Within harmonic transition-state theory on RPBE//rev-vdW-DF2, the reaction Si2Cl6* → 2 SiCl3* on Ni/Si-terminated NiSi(010) (axes b < a < c) (remark: a lower path, on which other bonds change too, may exist; DFT didn't follow the whole path) is found to have a log10 of the backward rate constant in s⁻¹ (300 °C, per site at unit coverages) of -4.9 and a log10 of the reaction probability per collision from the gas (300 °C) of -17.2.